| Compound | System | Theory | Remark | Result |
|---|---|---|---|---|
| hydroxylated (101) face of α-cristobalite SiO2 with 4.9 OH nm⁻² present as single silanols | band of the umbrella of CH3 bonded to O (2 modes per cell) at the reacting site after the step O-Hf(OMe)3* + H2O → O-Hf(OH)(OMe)2* + MeOH (earlier: Hf(OMe)4 monomer binds at O-H and loses OMe as MeOH), 1.6 nm² per periodic cell | rev-vdW-DF2 | such values missed their lab check in r2SCAN+rVV10; the product may have lower forms | intensity-weighted average harmonic wavenumber 1429 1/cm |
| hydroxylated α-Al2O3(0001) surface with 15.3 bridging OH groups per nm² | band of the Si-O stretch of O bonded to two Al and Si (mixed with the bend of OH bonded to two Al; skeletal bend at Si bonded to three C and O; one mode per cell) at the reacting site before the step O-SiMe3* + Al2Me6 → O-Al2Me5* + SiMe4 (earlier: SiMe3(NMe2) binds at O-H and loses NMe2 as HNMe2), 1.4 nm² per periodic cell | rev-vdW-DF2 | such values missed their lab check in r2SCAN+rVV10 | harm. freq. 907 1/cm |
| NH2/NH-terminated β-Si3N4(0001) (6.0 NH2 nm⁻², 6.0 NH nm⁻²) | band of the Si-N stretch of NH2 bonded to Si (3 modes per cell) at the reacting site before the step N-H* + Hf(OMe)4 → N-Hf(OMe)3* + MeOH, 1.5 nm² per periodic cell | PBEsol | such values missed their lab check in r2SCAN+rVV10 | intensity-weighted average harmonic wavenumber 821 1/cm |
| clean Si(001)-2×1 | band of the rock of SiH3 bonded to C (mixed with the bend of SiH bonded to C and two Si; the higher in wavenumber of 2 such; one mode per cell) at the reacting site after the step SiH4(g) → SiH3* + H* (at the two atoms of one dimer (bare Si and bare C)), 2.4 nm² cell | PBEsol | another conformer than in r2SCAN+rVV10; the product may have lower forms | harm. freq. 657 1/cm |